When the rhombohedral Rb₂Nb₆VCl₁₈(10-11) surface (R-3) (outermost layer Cl, subsurface 2 Cl, from the bulk band edges) is calculated with HSE, the E_vac − E_CBM is 3.8 eV.

We ran HSE on Al_Ga-O_N in gallium mononitride (remark: shallow levels aren't counted) and found that its charge state with the lowest formation energy at every E_F in the gap is 1 e.

When S on N's site in Sr3P6O6N8 (P-3) (site 6g at 0.03 0.33 0.39) is calculated with r2SCAN with HSE06 band edges (remark: further charges may be stable), the number of unpaired electrons per defect of charge +1 is 0.00, the number of unpaired electrons per defect of charge -1 is 0.00, the number of unpaired electrons per defect of charge -2 is 1 and the number of unpaired electrons per defect of charge -3 is 0.00.

We ran r2SCAN+U on the (110) surface of MgFeCrO4 (Imma) (ending in half a plane of Mg over 2 O) and found that its position of filled surface states above the valence band edge is 0.17 eV and its average surface stress (f_xx + f_yy)/2 (positive in tension) is 1.0 N/m.

When interstitial H in Ruddlesden-Popper Ba2ZrO4 (I4/mmm) is calculated with DD-RSH-CAM, the transition level (+1/-1) above E_v is 4.27 eV and the transition level (+1/-1) below E_c is 1.67 eV.

We ran r²SCAN on the orthorhombic Bi₂InS₄(100) surface (Pbam) (outermost layer Bi, subsurface S, S and In) and found that its surface formation energy is 0.3 J m⁻².

We ran r²SCAN on a neutral V_Hf center in tetragonal hafnium silicon selenide (P4/nmm) (Hf-rich) and found that its unrelaxed defect formation energy is 4.62 eV.

When the monoclinic CuC₄ONH₇Cl(110) surface (C2/m) (outermost layer O, subsurface H) is calculated with r2SCAN+rVV10, the average surface stress (f_xx + f_yy)/2 (positive in tension) is 0.0 N/m.

When a self-localized hole in monoclinic ordered In₀.₁₂₅Ga₀.₈₇₅N (Cm) is calculated with r²SCAN (remark: no self-trapped carrier was found), the polaron binding energy is 0.00 eV.

We ran HSE on a Li_Ca center in orthorhombic Ca₅Sn₂As₆ (Pbam) (site 4g at 0.12 0.24 0) and found that its acceptor level (0/-1) above E_v is 0.01 eV and its acceptor level (0/-1) below E_c is 0.79 eV.

When a (20-1)-oriented surface of monoclinic Zn₂O(SO₄) (C2/m) (outermost layer 2 O, subsurface O, from the bulk band edges) is calculated with r²SCAN, the E_vac − E_CBM is 3.9 eV.

When a V_Ag center in rhombohedral silver bismuth diselenide is calculated with r2SCAN with HSE06 band edges, the acceptor level (0/-1) above E_v is 0.00 eV and the acceptor level (0/-1) below E_c is 0.72 eV.

When a Zr_Lu center in cubic lutetium aluminium garnet (Ia-3d) is calculated with r2SCAN with HSE06 band edges, the number of unpaired electrons per defect of charge +1 is 0.00, the number of unpaired electrons per defect of charge 0 is 1 and the number of unpaired electrons per defect of charge -1 is 0.00.

We ran r2SCAN with HSE06 band edges on K on Ba's site in BaSb2B2O7 (R32) (in the growth that favours it most) (remark: further charges may be stable) and found that its defect formation enthalpy with the Fermi energy at midgap is 1.35 eV.

We ran HSE on the hexagonal erbium trihydroxide(10-10) surface (P6₃/m) (outermost layer O, subsurface 2 H, from the bulk band edges) (remark: 4f levels left out) and found that its ionisation energy is 6.6 eV.

When a Sn_Bi center in monoclinic bismuth trioxide (P2₁/c) (site 4e at 0.21 0.59 0.07) is calculated with r2SCAN with HSE06 band edges, the photoluminescence linewidth at 300 K for recombination of a conduction-band electron with the defect in charge state 0 is 0.59 eV.

When an O_F center in tetragonal Ba₂ZnF₆ (I4/mmm) (site 4c at 0 0.5 0) is calculated with r2SCAN with HSE06 band edges, the photoluminescence linewidth at 300 K for recombination of a conduction-band electron with the defect in charge state 0 is 0.72 eV.

When a random mixed crystal of Y₀.₂₃₈La₀.₇₆₂OF (P4/nmm) is calculated with HSE, the calculated bandgap is 6.3 eV.

We ran r²SCAN on V_N-V_Si in sinoite (disilicon dinitride oxide) (remark: v_N–v_Si(-1) can rearrange into a lower defect; v_N–v_Si(-2) can rearrange into a lower defect; v_N–v_Si can rearrange into a lower defect) and found that its double acceptor level (-1/-2) above E_v is 2.17 eV.

When an Al_Zn center in trigonal ordered Mg₀.₂Zn₀.₈S (P3m1) (site 1b at 1/3 2/3 0.7) is calculated with HSE, the donor level (+1/0) above E_v is 3.40 eV and the donor level (+1/0) below E_c is 0.05 eV.

We ran r2SCAN+rVV10 on the triclinic C₂₁H₁₃CdNO₄(1-10) surface (P-1) (outermost layer O (out of O₂H), subsurface 2 H, CH, OH (out of O₂H) and H, from the bulk band edges) and found that its E_vac − E_CBM is 3.6 eV.

When a Ge_Si center in orthorhombic iron disilicide (site 16g at 0.13 0.23 0.45, in the growth that favours it most) is calculated with r2SCAN with HSE06 band edges (remark: further charges may be stable), the defect formation enthalpy with the Fermi energy at midgap is 0.56 eV.

We ran r2SCAN+rVV10 with HSE06 band edges on S vacancy in MgPSeS2 (C2/m) (in the growth that favours it most) and found that its formation energy at the VBM for charge state +2 is 0.68 eV, its formation energy at the VBM for charge state +1 is 0.61 eV, its formation energy at the VBM for charge state 0 is 0.98 eV, its formation energy at the VBM for charge state -1 is 4.01 eV and its formation energy at the VBM for charge state -2 is 7.27 eV.

When the orthorhombic Sr₂Mn₂O₅(010) surface (Pbam) (outermost layer O, subsurface Sr, from the bulk band edges) is calculated with r2SCAN+U, the ionisation energy is 5.3 eV.

We ran HSE on the (101) surface of Ga2GeSe (I-42d) (ending in half a plane of Ga over Ge, from the bulk band edges) and found that its E_vac − E_CBM is 3.8 eV.

When As migration by the interstitial mechanism in CdTe (zinc-blende, charge +1) is calculated with HSE (remark: this method missed its lab check), the activation energy for 3D migration is 0.63 eV.

When the rhombohedral SrBiO₃(11-20) surface (R3) (outermost layer O, subsurface 2 O, from the bulk band edges) is calculated with HSE, the ionisation energy is 5.7 eV.

We ran r2SCAN with HSE06 band edges on a S_P center in skutterudite iridium triphosphide (in the growth that favours it most) and found that its formation energy at the VBM for charge state +1 is 1.19 eV, its formation energy at the VBM for charge state 0 is 1.11 eV and its formation energy at the VBM for charge state -1 is 1.31 eV.

We ran r2SCAN with HSE06 band edges on interstitial F in SrCuSF (P4/nmm) (in the growth that favours it most) (remark: further charges may be stable) and found that its formation energy at the VBM for charge state 0 is 2.17 eV and its formation energy at the VBM for charge state -1 is 2.74 eV.

We ran r2SCAN with HSE06 band edges on a Tm_Au center in rhombohedral AuOF (R-3) and found that its unpaired electron count excluding 4f shells at charge +1 is 1 and its unpaired electron count excluding 4f shells at charge 0 is 0.00.

We ran HSE on La_Zr-Nb_Zr in monoclinic zirconium oxide (remark: the host may rearrange around La_Zr–Nb_Zr(+2); the host may rearrange around La_Zr(+2)) and found that its pair binding energy (positive if bound) for Fermi level at the host's own trapped hole's level is 0.05 eV.

We ran r²SCAN on the low-temperature Ru₂Ge₃(110) surface (outermost layer Ge, subsurface Ge and Ge, from the bulk band edges) and found that its E_vac − E_CBM is 4.0 eV.